Calculated properties

We ran r2SCAN on HSE06 geometries on interstitial O next to interstitial O in HfO2 [Pca21] (charge +1, spin 1/2, about C1 symmetry, nucleus: O with 1 O at 1.43 Å and 2 Hf at 2.07 to 2.11 Å, part of the defect, 2.54 Å from the atom with the most spin) (remark: this charge is never the stable one; the electron may be partly the host's own; in a test radical the isotropic part was over 25% off the all-electron value) and found that its isotropic hyperfine interaction with the oxygen-17 nucleus is -4.09 MHz and its axial component of the ¹⁷O hyperfine tensor, (A∥ − A_iso)/2 is -8.86 MHz.

We ran DD-PBE0 on HSE06 geometries on the (N_O–Mg_Al) defect complex in α-Al2O3 (charge +3, spin 1/2, about C1 symmetry, nucleus: O with 3 Al at 1.83 to 1.90 Å and 1 Mg at 1.89 Å, 2.68 Å from the atom with the most spin) and found that its isotropic hyperfine interaction with the oxygen-17 nucleus is -2.36 MHz, its axial component of the ¹⁷O hyperfine tensor, (A∥ − A_iso)/2 is -1.87 MHz, its e²qQ/h for ¹⁷O is -2.30 MHz and its N↑ − N↓ in the atom's Voronoi cell is 0.008 electrons.